## AlH(CH₃)₂F(a) → AlH(CH₃)₂(a) + F(a) on the Al-terminated (110) face of Al₃Ti
harmonic transition-state theory on r2SCAN+rVV10//rev-vdW-DF2 results
remark: the same calculation in rev-vdW-DF2 missed its lab check on barriers
log₁₀ of the forward rate constant kf (s⁻¹) at 200 °C: 8.2
log₁₀ of the forward rate constant kf (s⁻¹) at 300 °C: 8.9
log₁₀ of the forward rate constant kf (s⁻¹) at 400 °C: 9.4
log10 of the reverse reaction rate per site in s⁻¹ at unit coverages and 300 °C: 11.8

## titanium in P6₃/mmc, F in an interstitial position, HF/H₂ atmosphere at 1 bar per gas, in the absence of compound formation
r2SCAN+rVV10 on rescaled r2SCAN geometries results
remark: not checked against measurements; beyond the dilute limit, so only a formal value
log10 of the fluorine solubility (atoms per host atom) at 100 °C: 13.0
log10 of the fluorine solubility (atoms per host atom) at 400 °C: 5.1
log10 of the fluorine solubility (atoms per host atom) at 800 °C: 1.6

## glassy InGaZnO₄, In atom (bonded to 5 O; 3.75 Å from the defect) at an O vacancy (charge 0; the missing O was bonded to 2 In and 1 Ga; nearest metals Ga at 1.7 Å, In at 1.9 Å, In at 2.7 Å, In at 3.5 Å and In at 3.6 Å)
LAK on r2SCAN geometries results
remark: such values missed their lab check, which had only other elements; a learned potential made the glass
nuclear quadrupole interaction constant C_Q(¹¹⁵In): -170 MHz

## gaseous GeH3(OH), name: hydroxygermane
ωB97M-V//ωB97X-D3(BJ) results
remark: not checked against measurements; the ion is at best metastable
adiabatic electron affinity EA_ad: -0.72 eV
VDE (anion): 0.69 eV

## gas-phase reaction Al(N(CH3)2)2(EtCp) → AlH(N(CH3)2)(EtCp) + CH3NCH2
PBE0-D3(BJ) results
remark: the same calculation in ωB97M-V missed its lab check on main-group barriers
activation enthalpy ΔH‡ at 298 K, one step: 173.8 kJ mol⁻¹
entropy of activation at 298 K and 1 bar for a single step: 5 J/(mol K)

## substitutional Gd_Zr defect at the (010) 180° domain wall of Pca2_1 ZrO₂, locally Pbca boundary, tetragonal motif reversed, polar layers not offset, defect with charge -1 at (0, 0, 0) in the paraelectric parent cell, 54 Å² of boundary per defect
r2SCAN+rVV10 results
min. Gd bond length (most stable DW site): 2.19 Å
Bader atomic charge of Gd in the minimum-energy configuration at the domain wall: 2.20 e
shortest bond length of Gd in the energetically favoured domain: 2.19 Å
QTAIM (Bader) net charge of Gd in its favored domain: 2.20 e

## a free-standing (101) film of 12 cation layers cut from monoclinic (P21/c) ZrO2, bare
r2SCAN+rVV10 results
remark: not checked against measurements; the k-mesh can miss a band edge
electron affinity E_vac − EC (bulk EC, avg. of both faces): 2.02 eV

## lanthanum-doped Al₀.₇₅Sc₀.₂₅N, hexagonal BN-like polymorph with planarity enforced, 16.7% cation-site doping, lattice-matched in plane to wurtzite (0001), biaxially strained by -2%, one SQS supercell (Al₂₈Sc₁₂La₈N₄₈)
DFT-r2SCAN results
remark: not checked against measurements
ΔE relative to the wurtzite film: 374.3 meV per formula unit

## adlayer of atomic Mo on Mo/N-terminated β-Mo2N(001), A = 1.08 nm²
optB88-vdW//rev-vdW-DF2 results
remark: not checked against measurements; the surface itself rearranges; at best metastable in rev-vdW-DF2; lies above a mixture of thinner and denser layers in rev-vdW-DF2
ΔEf per adsorbate at 9.3 nm^-2 vs. Mo(s), mean: 0.93 eV

## clean Mo(110), C atom (in CH3In; bonded to 3 H and In) of reacted InMe3 (split into CH3In (on Mo) and 2 × CH3 (on Mo)), adsorbed at a surface density of 0.89 × 10¹⁴ per cm²
r2SCAN+rVV10 results
remark: other products may be lower
r(C-H): 1.09 Å
r(C-In): 2.16 Å
Δz above the uppermost heavy atom of the adsorbate-free surface: 4.4 Å

## the reaction AlH* → Al* + H* on Co(0001)
RPBE//rev-vdW-DF2 results
remark: this method puts whole depositions too far uphill
reaction energy for separately adsorbed reactants and products: 0.09 eV

## carbon interstitial impurity at the Σ75 asymmetric boundary in bcc tungsten ((3 -4 0)/(2 -11 10), 52.2° misorientation), site 122 of 135, sorted from most to least stable with an ML potential, 0.66 solute atoms nm⁻²
LAK + Landauer transport results
remark: the same calculation in r2SCAN missed its lab check on pure metals' clean boundaries
additional specific resistance due to the solute: 0.010 fΩ m²
resistance-area product: 2.01 fΩ m²
R̄ (incident from (3 -4 0) grain): 58.9 %
R̄ (incident from (2 -11 10) grain): 58.7 %
G/A (Landauer): 0.2919 ×10¹⁵ S/m²

## O at the coincidence interface of Mo(110) with Ti-terminated TiN(111), one solute atom per 0.98 nm², matched at 14:13 surface cells, rotated by 0.8°, TiN strained by 0.2% and -2.7%
DFT-r2SCAN results
remark: this method missed its lab check; an idealized interface, with no sites tried inside the TiN
free-surface minus interface segregation energy per solute atom (Rice-Wang, negative = embrittling), with the solute on the Mo fracture surface: -0.83 eV
ΔW_sep per unit area, solute staying with the Mo slab on separation: -0.14 J m⁻²

## diffusion of the Ir vacancy along the metastable form of the coincidence interface of IrAl(110) with O-terminated α-quartz SiO2(0001), 10:6 coincidence cell, rotation angle 0°, SiO₂ strained by 1.4% and -0.6%
RPBE results
remark: the same calculation in r2SCAN missed its lab check; an idealized interface; the clean interface may be only metastable
E_segr vs the same defect in bulk IrAl (<0 = bound): -0.99 eV

## Br-covered Ge(111), reaction H(g) + Br* → HBr(g) (abstraction by a radical) at a surface Ge atom, 1.25 nm² cell
HSE06-D3(BJ)//r2SCAN+rVV10 results
remark: r2SCAN+rVV10 missed its lab check on barriers; no saddle was found
overall barrier height, largest energy difference between any state and a later, higher one, counting desorption: 0.42 eV

## diamond cubic silicon in Fd-3m, vanadium in an interstitial position, charge +2, spin 3/2, about Td symmetry, nucleus: Si with 4 Si at 2.35 to 2.36 Å, 5.96 Å from the atom with the most spin, mean of 12 alike
r2SCAN on HSE06 geometries results
remark: the isotropic part lacks core polarization
²⁹Si Fermi contact term: -1.34 MHz
A_dip(²⁹Si) (A∥ = A_iso + 2A_dip): -0.20 MHz

## amorphous Al2O3 with 7.2 OH per nm², reaction O-H* + GaMe3 → O-GaMe2* + CH4 (GaMe3 = trimethylgallium), 1.11 nm² cell
optB88-vdW//r2SCAN+rVV10 results
remark: r2SCAN+rVV10 missed its lab check on barriers; one patch of a glass that a learned potential made; the slab has a lower form
ETS − E(separated reactants): -0.85 eV

## Li substituted at the Ta position in non-crystalline Ta₅₀Si₂₀N₃₀, sample mean, one value per site
RPBE on r2SCAN geometries results
remark: not checked against measurements; a learned potential made the glass; sites were chosen for an easy hop of the host's atom
attractive interaction energy with a neighbouring Ta vacancy (negative if repulsive): 0.21 eV

## Ni(acac) adsorbed on Ni/Si-terminated NiSi(010) (axes b < a < c), acac: acetylacetonate
rev-vdW-DF2 results
remark: this method missed its lab check
formation energy referenced to solid Ni and gas-phase CH₄, H₂O and H₂: 3.43 eV

## a-SiO₂ with an OH site density of 4.1 sites/nm², reaction O-H* + RuCpEt(CO)2 → O-RuEt(CO)2* + CpH (RuCpEt(CO)2 = dicarbonyl(cyclopentadienyl)(ethyl)ruthenium), supercell area of 1.45 nm²
rev-vdW-DF2//r2SCAN+rVV10 results
remark: r2SCAN+rVV10 missed its lab check on barriers; one patch of a glass that a learned potential made; the adsorbed and transition states count from slightly different forms of the surface; the reference surface relaxed to a lower form; the slab has a lower form
activation energy from the adsorbed state: 1.40 eV

## θ-tantalum nitride, Sb-on-Ta substitution
DFT-r2SCAN results
remark: not checked against measurements
lowest eigenvalue of the elastic dipole tensor (positive for lattice expansion): 7.0 eV
middle principal value of the elastic dipole tensor Pij (positive = expands the crystal): 7.0 eV
largest principal value of the elastic dipole tensor (positive for lattice expansion): 18.7 eV

## 3-layer WS₂ nanosheet with AbA BaB AbA interlayer registry, stacking order: bottom → top, anions: uppercase
rev-vdW-DF2 results
remark: not checked against measurements
fixed lattice constant (a = a_monolayer): 3.170 Å
per-interface interlayer cohesive energy: 22.77 meV Å⁻²
electrostatic potential difference (vacuum above minus vacuum below): 0.0 mV
OOP 2D polarization (positive when pointing up): 0.000 pC/m

## bond scission of adsorbed W(OH)Cl₄ that gives WCl₄* and OH* on Si-terminated WSi₂(112) with the tetragonal crystal structure
optB88-vdW//rev-vdW-DF2 results
remark: the same calculation in rev-vdW-DF2 missed its lab check; the surface itself rearranges; a reactant or product has no intact minimum
activation energy from the adsorbed reactant: 0.36 eV

## PdAl in P2₁3, (201) surface plane, outer planes as cut: Al/Al/Al/Pd at depths of 0.0/0.4/0.7/0.9 Å
RPBE//rev-vdW-DF2 results
remark: not checked against measurements
E_vac − EF: 4.2 eV